Calculated properties

HSE06 on r2SCAN geometries run on SiGe (F-43m) with C on 3.7% of the Ge sites (8.7×10²⁰ cm⁻³), ordered alloy, periodic array of neutral dopants, at the undoped r2SCAN lattice, no spin-orbit coupling (remark: not checked against measurements; other states lie between the host-like edges) finished: theoretical bandgap from the top of the filled bands to the bottom of the empty bands in the doped cell, on the sampled k-mesh = 0.684 eV
r²SCAN run on β-Ga2O3 (C2/m) with substitutional B_Ga at a concentration of 3.2×10²¹ cm⁻³ (8.33% of Ga sites), ordered neutral dopants, site CN = 4 (O neighbors), undoped-host lattice (r2SCAN), w/o SOC (remark: not checked against measurements; other states lie between the host-like edges) finished: theoretical bandgap from the top of the filled bands to the bottom of the empty bands in the doped cell, on the sampled k-mesh = 3.025 eV
LAK on r2SCAN geometries run on In2O3 (Ia-3) with Al on 1.56% of the In sites (4.8×10²⁰ cm⁻³), periodic array of neutral dopants, site beside 6 O, at the undoped r2SCAN lattice, site symmetry -3, no spin-orbit coupling (remark: not checked against measurements; another form is close in energy, and other methods may prefer it) finished: theoretical bandgap from the top of the filled bands to the bottom of the empty bands in the doped cell, on the sampled k-mesh = 1.883 eV